Q: What does HSE06 (partly with r²SCAN force constants) + T-matrix and Boltzmann transport give for the point defect Cuᵢ in diamond (C) (q = +1, n_def = 1 × 10²⁰ cm⁻³, no scattering by free carriers) (remark: the same calculation in r2SCAN missed its lab check on dopants that give free carriers; may not be converged in the phonon mesh; from a small supercell, whose images affect the defect strongly)?
A: The reduction of the lattice thermal conductivity at 300 K is 89 % and the added thermal resistivity at 300 K is 3.0 m K/kW.

Task: estimate the transition-state theory on HSE06-D3(BJ)//r²SCAN+rVV10 result for H2 adsorbed on a full inhibitor layer of butylphosphonic acid (bound by BuPO3H2 + OH* → PC4H10O3* + H2O; 0.7 per nm²) on methylated amorphous SiO₂ with 2.8 Si-CH₃/nm² and 1.4 OH/nm² (model of SiOCH) (10 Pa gas pressure, 1.45 nm² cell) (remark: r2SCAN+rVV10 missed its lab check on layers' densities and losses; one patch of a glass that a learned potential made; the slab may have a lower form).
Answer: log10 of the equilibrium fractional coverage by the intact molecule, ignoring reactions (250 °C) -7.9